DFT results

formula	method	remark	result
the reaction CH3NCH* → CH2NCH* + H* on Ni/Si-terminated NiSi(010) (axes b < a < c)	rev-vdW-DF2	-	C-H distance in the transition state (breaking bond) 1.61 Å; magnitude of the transition state's imaginary frequency (rigid slab) 716 cm-1; net Bader charge on the adsorbate in the transition state -1.62 e; zero-point correction to the forward barrier -0.16 eV
Ag single atom on suspended monolayer h-BN containing a four-atom vacancy cluster (B + 3 nearest neighbours)	RPBE on r2SCAN+rVV10 geometries	the same calculation in r2SCAN+rVV10 missed its lab check	binding energy (at its deepest site, against the free atom, positive if bound) -0.29 eV; energy relative to the free atom (at the transition state for passing through) 0.19 eV; energy relative to an adatom on the pristine sheet (at its deepest site) 0.07 eV; energy relative to an adatom on the pristine sheet (at the transition state for passing through) -0.03 eV